When an isolated vanadium adatom supported on monolayer hexagonal BN is calculated with rev-vdW-DF2 (remark: the same calculation in r2SCAN+rVV10 missed its lab check on barriers), the hopping diffusion barrier in the easiest direction is 0.257 eV. When a single Hf adatom on one-layer WS₂ is calculated with HSE06+D3(BJ)//r2SCAN+rVV10 (remark: the same calculation in r2SCAN+rVV10 missed its lab check on metal adatoms; the adatom is metastable, as it's lower once it enters or rearranges the surface; functionals disagree on its spin), the adsorption energy from the free atom (negative if bound) is -2.080 eV. When the gas-phase dissociation MgCp2(OH2) → MgCp2 + H2O is calculated with PBE0-D3(BJ)//ωB97X-D3(BJ) (remark: not checked against measurements), the bond dissociation energy at 0 K is 0.22 eV. When the Li interstitial next to a N atom occupying an O lattice site in zinc monoxide (charge 0, Cs symmetry, local vibrational mode: the 3rd highest of 6, mainly a stretch of Zn-N) is calculated with r²SCAN (remark: may lie within the host's longitudinal optical band), the share of the mode's kinetic energy (on the defect's N) is 0.77, the share of the mode's kinetic energy (on a Zn 1.95 Å from the defect's N) is 0.03 and the angle of the motion from the c axis (for the defect's N) is 15 degrees. We ran rev-vdW-DF2 on Al(MeCp)I2 adsorbed on Al-terminated D023-ZrAl3(110) (remark: some starts fell apart, so it may be short-lived) and found that its zero-point energy change on adsorption is -0.03 eV, its net Bader charge on the adsorbate is -1.19 e, its work function change on adsorption (one adsorbate per 1.47 nm²) is -0.17 eV and its highest harmonic wavenumber of the adsorbate is 3128 cm-1. When one S atom on free-standing monolayer h-BN with a 21.8° tilt boundary of pentagons and heptagons, with B-B bonds (the relaxed defect's two sides differ, and one is called the upper) is calculated with r2SCAN+rVV10 (remark: r2SCAN+rVV10 missed the one such barrier measured; bonds of the sheet break open; a lower site may be missing; the atom probably desorbs more easily than it passes), the barrier to pass through the sheet from where it lands (from above) is 4.80 eV and the barrier to pass through the sheet from where it lands (from below) is 3.87 eV. We ran PBE0-D3(BJ)/SMD//B3LYP-D4 on the NH₃-assisted aqueous hydrolysis of the Si-Si bond of Si(OH)₂-Si on a cage edge, in a ten-atom silicon cluster model capped with H mimicking a (100) face (associative pathway, 3 additional explicit waters, etchant concentration 1 mol/L) (remark: this method missed its lab check) and found that its Gibbs energy of the product complex relative to the separated reactants (25 °C) is -56.5 kJ/mol. We ran PBEsol on HSE06 geometries on the H interstitial next to a substitutional S dopant in cubic diamond (carbon) (charge 0, spin 1/2, about Cs symmetry, nucleus: C with 4 C at 1.53 to 1.56 Å, 3.06 Å from the atom with the most spin, mean of 2 alike) and found that its isotropic ¹³C hyperfine coupling a is 42.9 MHz, its axial ¹³C hyperfine coupling b (A∥ = a + 2b) is 0.72 MHz and its net spin on the atom (in its Voronoi cell) is 0.010 electrons. When the etch step (*O)Si(CH3)3 + HF(g) + H2O(g) → *OH + H2O(g) + SiF(CH3)3(g) (HF breaking the last Si-O back bond, with H2O as the proton's relay) on (101) surface of α-cristobalite SiO₂ bearing 2.4 trimethylsiloxy and 2.4 OH groups per nm² (1.63 nm² surface cell) is calculated with r2SCAN+rVV10 (remark: not checked against measurements), the co-adsorption energy of both molecules before reaction (negative if bound) is -1.49 eV, the reaction energy (from the separated reactants to the separated products) is -0.41 eV, the reaction energy (from the separated reactants to the adsorbed products, before desorption) is -1.36 eV and the desorption energy of both gaseous products is 0.95 eV. When lithium fluoride (space group Fm3̄m, no. 225) ((111)[112̄] shear loading, all other σij = 0) is calculated with r²SCAN (remark: past the first instability in r2SCAN), the strain normal to the plane (at 42% shear strain) is 10.7 %, the strain normal to the plane (at 45.5% shear strain) is 12.0 % and the strain normal to the plane (at 49% shear strain) is 13.3 %. We ran rev-vdW-DF2//r2SCAN+rVV10 on the reaction NH2* → NH* + H* (decomposition of an adsorbed fragment; the group's H moves to a surface N atom that is three or more bonds from its site, and its N atom bonds to a surface In atom that is two bonds from its site) at two bonded surface atoms (In-NH2 and N-H) on otherwise clean (112̄0)-oriented InN surface (1.40 nm² surface cell) (remark: r2SCAN+rVV10 missed its lab check on barriers) and found that its activation barrier is 0.96 eV and its reverse barrier is 0.23 eV. We ran RPBE//rev-vdW-DF2 on the reaction NbBr5* → NbBr4* + Br* on Si-terminated NbSi2(10-12) precovered with 6.5 Br per nm² (1.53 nm² cell) (remark: the surface itself rearranges; the barrier may be far too high, as the top wasn't joined to the reactant; any barrier to entering the layer is left out; no saddle, as the path falls straight to the products) and found that its energy of the proposed path's top relative to the gas-phase reactant is 1.13 eV. We ran r²SCAN on Bi diffusion via vacancies in copper (space group Fm3̄m, no. 225) (occupying the Cu lattice site, associated with a missing Cu atom) (remark: not checked against measurements) and found that its migration barrier (in all three dimensions) is 0.92 eV, its top of the highest hop in which the guest moves (above the lowest guest-vacancy pair) is 0.31 eV and its solute-vacancy binding energy (positive if they attract) is 0.63 eV. We ran DD-PBE0 on r2SCAN geometries on Ag dissolved interstitially in low-k organosilicate glass (SiCOH) with two CH3 groups for every three Si (charge state q = 0, lowest-energy site per supercell, averaged over supercells) (remark: not checked against measurements; the glass is a bond-switching model) and found that its solution energy (against a free Ag atom) is 0.14 eV. When the reaction Zn (adatom) + Ga (top layer) → Zn (top layer) + Ga (adatom) (incorporation of an adatom) on bare GaSb(110) surface (1.58 nm² surface cell) is calculated with r2SCAN+rVV10 (remark: includes a rearrangement of the surface), the mean length of the Zn atom's bonds to the host (as an adatom) is 2.62 Å. When B at a vacancy trap on the Pd sublattice of dipalladium silicide (space group P6̄2m, no. 189) (symmetry-distinct Pd site of lowest energy, 2 B–Si and 4 B–Pd contacts, vacancy creation included, B via conversion of B₂H₆ to H₂, elemental Pd reservoir) is calculated with r2SCAN+rVV10 on rescaled r2SCAN geometries (remark: not checked against measurements; a site further from the vacancy may bind it more), the solution energy (without zero-point energy) is 2.77 eV and the solution energy (with zero-point energy from r2SCAN) is 2.42 eV.